| formula | space group | theory | energy of formation [eV/atom] | measured |
|---|---|---|---|---|
| tetragonal Ba$_3$SnO$_5$ | P4/ncc | DFT (r2SCAN) | -2.56 | - |
| BaPt2SnSb | P21/m | DFT (r2SCAN) | -0.90 | - |
| CaV2O6 | C2/m | HSEsol | -2.74 | formation enthalpy = -2329.3 kJ/mol (single crystal, 298 K) |
| hexagonal KSnAs | P6$_3$mc | DFT (r2SCAN) | -0.50 | - |
| GaSnO2 | R-3m | DFT (r2SCAN) | -1.52 | - |
| orthorhombic MoRhSi | Pnma | DFT (r2SCAN) | -0.58 | - |
| rhombohedral SnNb(PO$_4$)$_3$ | R3c | r2SCANh | -2.46 | - |
| orthorhombic ZrOsSi | Pnma | DFT (r2SCAN) | -0.91 | - |
| orthorhombic YHf$_3$N$_4$ | Cmmm | DFT (r2SCAN) | -1.91 | - |
| orthorhombic ZnMnGeO$_4$ | Pnma | r2SCAN+U+rVV10 | -1.89 | - |
| rhombohedral BiCdO$_3$ | R3 | DFT (r2SCAN) | -1.15 | - |
| spinel CoRh$_2$O$_4$ | - | DFT (r2SCAN) | -1.01 | - |